Simulation summary

RbLuS2 (R-3m) by HSE06@PBE -> computed direct gap Eg,dir 4.168 eV
TiSiC2 (P3m1), -2.4% uniaxial strain along [1-100] by HSE06 -> computed direct gap Eg,dir 1.586 eV
cubic diamond (carbon) by GW (G0W0 from PBE) -> computed direct gap Eg,dir 7.390 eV; vs lab value: smallest direct gap = 7.12 eV (diamond, natural diamond, onset of direct absorption, optical absorption)
KLaZrO4 (P4/nmm) by HSE06 -> computed direct gap Eg,dir 5.188 eV
In2GaAlS6 (P-6m2), at 1 GPa by PBEsol -> computed direct gap Eg,dir 0.454 eV
Mg2ZrTiO6 (P4/mmm), at 5 GPa, started as P4/mmm by HSE06 -> computed direct gap Eg,dir 2.510 eV
HfZrS4, sheet, +1.5% biaxial strain in its plane by r2SCAN -> computed direct gap Eg,dir 1.744 eV
NaLiO8Cl2 (Amm2), +1.2% biaxial strain in the (100) plane by PBEsol -> computed direct gap Eg,dir 5.694 eV